First-principles data

[r²SCAN+U+rVV10] Br5CuFeTl [C2/c, #15]: volume magnetization μ_0M = 0.25 T
[r²SCAN+U] Cu2Fe3O24P6Te [P1, #1]: volume magnetization μ_0M = 0.10 T, spin polarisation at the Fermi level = 100 %
[r²SCAN+rVV10] AsS4Sr6 [Cmcm, #63]: volume magnetization μ_0M = 0.036 T, spin polarisation at the Fermi level = 21 %
[r2SCAN meta-GGA] Ni14WZn [P4/mmm, #123]: volume magnetization μ_0M = 0.44 T, spin polarisation at the Fermi level = -74 %
[r²SCAN+rVV10] In3Te8TiY3 [R-3m, #166]: volume magnetization μ_0M = 0.005 T, spin polarisation at the Fermi level = 56 %
[r²SCAN+rVV10] AgCr2Te4 [Fd-3m, #227]: volume magnetization μ_0M = 0.35 T, spin polarisation at the Fermi level = 25 %
[r2SCAN meta-GGA] TaCoNi14 [Amm2]: volume magnetization μ_0M = 0.63 T, spin polarisation at the Fermi level = -71 %
[r2SCAN meta-GGA] Co2NiPt3 [Cmmm]: volume magnetization μ_0M = 0.91 T, spin polarisation at the Fermi level = -59 %
[r2SCAN meta-GGA] Eu6NpO12 [R-3, #148]: volume magnetization μ_0M = 1.53 T
[r²SCAN+rVV10] TlIn2PaSe4 [P2/m]: volume magnetization μ_0M = 0.041 T, spin polarisation at the Fermi level = 16 %
[r²SCAN+rVV10] Sr6Bi2PS [P21/c]: volume magnetization μ_0M = 0.032 T, spin polarisation at the Fermi level = 92 %
[r2SCAN meta-GGA] AlFeGa2Ir2Ti3 [Amm2, #38]: volume magnetization μ_0M = 0.16 T, spin polarisation at the Fermi level = -7 %
[r²SCAN+U] K2CuCl4·2H2O [P42/mnm, #136]: volume magnetization μ_0M = 0.054 T
[r²SCAN+U] CsI6NpV [P312, #149]: volume magnetization μ_0M = 0.18 T
[r2SCAN meta-GGA] Cr4MnV3 [P4/mmm, #123]: volume magnetization μ_0M = 0.15 T, spin polarisation at the Fermi level = -71 %
[r2SCAN meta-GGA] Ni4PtZn3 [Pmma, #51]: volume magnetization μ_0M = 0.060 T, spin polarisation at the Fermi level = -25 %
[r2SCAN meta-GGA] AgPd2Pt [R-3m, #166]: volume magnetization μ_0M = 0.13 T, spin polarisation at the Fermi level = -16 %
[r2SCAN meta-GGA] Ti12Al3Sb [Pmmm]: volume magnetization μ_0M = 0.57 T, spin polarisation at the Fermi level = 38 %
[r²SCAN+U] LiFeV(P2O7)2 [P1]: volume magnetization μ_0M = 0.27 T
[r2SCAN meta-GGA] C2NSc2Y2 [C2/m, #12]: volume magnetization μ_0M = 0.097 T, spin polarisation at the Fermi level = 39 %
[r²SCAN+U] CaNbO6U [P-31c, #163]: volume magnetization μ_0M = 0.090 T
[r²SCAN+U] Ba2GaO6W [R-3m, #166]: volume magnetization μ_0M = 0.085 T
[r2SCAN meta-GGA] MnNa2Se6V2 [C2/m, #12]: volume magnetization μ_0M = 0.33 T, spin polarisation at the Fermi level = 100 %
[r²SCAN+U] AlO5Ti2 [Cmcm, #63]: volume magnetization μ_0M = 0.13 T